formula, space group, system, method, remark, result
Pr2Cd3Sb4 (praseodymium cadmium antimonide), "Cmcm, no. 63", -, r2SCAN+rVV10, -, average volume per atom 27 Å3/atom
V3Rh2, I4/mmm, -, r²SCAN, -, E_form -0.3 eV/atom
Na3AgPd2Te4 (sodium silver palladium telluride), "Cm, no. 8", -, r²SCAN, -, bulk modulus B 31 GPa
Fe7(BF4)2F19, "R-3, no. 148", -, r2SCAN+U, -, total magnetic moment per atom 0.1 μB/atom
W4Si3, P6/mmm, -, r²SCAN, -, average volume per atom 14 Å3/atom
MoB2O6, "Cm, no. 8", -, r²SCAN, -, G 19 GPa; tensile modulus 46 GPa
LiMgH3 (lithium magnesium hydride), "R3c, no. 161", (02-21) facet, r²SCAN, -, surface energy γ 0.7 J/m^2
ScOsO4 (scandium osmium oxide), "I41md, no. 109", -, r²SCAN, -, crystal density 7.25 g/cm^3; decomposition energy (negative if stable) 17 meV/atom; cohesive energy Ec 6.17 eV/atom
Th3Mn3Fe8B4, P6/mmm, -, r²SCAN, -, E_form -0.2 eV/atom
MnFeO3 (manganese iron oxide), "P-1, no. 2", -, r2SCAN+U, -, average volume per atom 10 Å3/atom
Ba2SrCa2(BO3)3Cl, "C2221, no. 20", -, r²SCAN, -, clamped-ion permittivity ε∞ computed with the r2SCAN functional 3.03
Mg2Zn2SiN4, "Pbca, no. 61", -, r²SCAN, -, theoretical energy band gap 1.3 eV
Sr2Cu2IrO5 (strontium copper iridium oxide), "P-1, no. 2", -, r²SCAN, -, average volume per atom 13 Å3/atom
BaSn2AsN, "Pna21, no. 33", -, r²SCAN, -, E_form -0.5 eV/atom
VSeF2, "R-3m, no. 166", -, r2SCAN+U+rVV10, the magnetic order is undecided, maximum local magnetic moment 2.29 μB; magnetization 0.55 T; spin polarization ratio at the Fermi energy (absolute value) 0.00 %; magnetic energy difference ΔE = E_other − EFM (lowest-energy other order) 0.0 meV per magnetic atom
LiPN2, "Pca21, no. 29", -, r²SCAN, -, total magnetic moment per atom 0.0 μB/atom